mBJ predicts that N_O (site 2 of 3) in thortveitite-type indium germanate (14.3% N substitution) has a net spin moment of the cell of 1 μB and a largest spin moment on one atom of 0.615 μB. r²SCAN gives the (11-20) surface of BaSb2O6 [P-31m] (8.1 Å film) an ionization potential of 7.2 eV. LDA+U predicts that Mn_Ag in AgSbO3 (silver antimonate) [Fd-3m, No. 227] (1/8 substitution) (remark: doubtful: the moment doesn't fit the electron count, so bands are partly filled on this k-mesh) has a theoretical gap between filled and empty levels of 0.000 eV. GGA-PBEsol predicts that N_O (5-fold site) in ordered Ba0.5Sr0.5TiO3 [R3m, No. 160] (8.33% N substitution) has a net spin moment of the cell of 0.999 μB. r²SCAN+SOC gives Nb_Sb^× in Nb3Sb [P42/mmc, No. 131] (biaxially strained by -2.4% in the (001) plane, cell of 32 atoms) a density of states within about 0.4 eV of the Fermi level of 0.598 states/eV per atom. revPBE gives a ZnCu4(110) slab [I4/m, No. 87] (t_film = 8.2 Å) a density of states within about 0.2 eV of the Fermi level of 0.306 states/eV per atom. PBE+D3(BJ) gives ordered W0.25Mo0.75SSe [P3m1, No. 156] a lattice constant a of 3.211 Å and a lattice constant c of 24.85 Å. GGA-PBEsol gives a HfSnS3(010) slab [Pnma, No. 62] (t_film = 5.5 Å) a mean distance to the nearest neighbour of 2.454 Å, a distance between the film's outermost nuclei of 6.099 Å and a shortest distance between two atoms of 2.358 Å. PBE+D3(BJ) predicts that Mo4SeS7 [Cm] has a lattice constant a of 24.95 Å, a lattice constant b of 3.164 Å and a lattice constant c of 5.477 Å. GGA-PBE predicts that a Ge5C(100) slab [Imm2, No. 44] (t_film = 5.7 Å) has a surface energy of 0.9 J/m². PBE+rVV10L gives a sheet of SnTi3S8 [P-3m1, No. 164] (2-layer slab) a work function of 6.1 eV. HSE predicts that the (11-20) surface of KSn2AsBr2 [P-6m2] (4.2 Å film) has an electron affinity of 3.1 eV. HSE06@PBE predicts that ZnCdPbSn2Se5 [Cm, No. 8] has a theoretical band gap of 0.6 eV. PBE+D3 predicts that a sheet of 1T-SnSSe (1 layer thick) has a mean electron effective mass of 0.35 electron masses. GGA-PBEsol gives a neutral Cu-on-Fe antisite in CuFeSe2 [P-42m] (32-atom cell, from the pure elements) a formation energy of 0.5 eV. GGA-PBEsol gives a sheet of Ta2PdS2Se4 [Cm, No. 8] (1 layer thick) (remark: doubtful: it includes the strain energy of another functional's geometry) a formation energy of -0.7 eV per atom.